Calculations on scheelite-type BaMoO4 in I41/a (+1.5% biaxial strain in the (001) plane) with DFT (r2SCAN) yield an out-of-plane strain normal to (001) of -1.523 %. With HSE06+D3(BJ), we obtain for AgAuS in P21/m (+2% biaxial strain in the (100) plane) an atomic volume of 21.4 Å³/atom. Calculations on MgVBr4 (magnesium vanadium bromide) in P2/m with rVV10 yield a magnetic moment of 0.50 μ_B/atom. Calculations on Sc2RuIr intermetallic in P4/mmm with DFT (r2SCAN) yield an atomic volume of 16.5 Å³/atom. Calculations on Zr2CoNi in P21/m (+1% biaxial strain in the (001) plane) with DFT (r2SCAN) yield an electronic DOS in a window of about ±0.2 eV centered on the Fermi energy of 0.813 states/eV per atom, a ΔE vs. the undeformed cell of 1.504 meV atom⁻¹ and a mean biaxial stress (tension positive) of 1.397 GPa. Calculations on PdPt2Bi2 intermetallic in R-3m ((0001) biaxial strain, ε = -1%) with DFT (r2SCAN) yield an out-of-plane strain normal to (0001) of 1.157 %. With DFT (r2SCAN), we obtain for Li2GaRhO4 (lithium gallium rhodium oxide) in P2/m a lowest optical-branch frequency at the BZ center (negative for an imaginary mode) of 167.3 cm-1, an ε_∞ (isotropic average) of 4.642 and a static refractive index n(0) averaged over directions of 2.155. Calculations on CaSrSTe in R3m with DFT (PBEsol) yield a directionally averaged hole effective mass (harmonic mean) of 0.390 m0, an isotropic shear modulus μ (Hill approximation) of 28.98 GPa, a VRH Young's modulus of 71.84 GPa, an elastic stiffness constant C11 of 80.71 GPa and an elastic stiffness constant C12 of 25.18 GPa.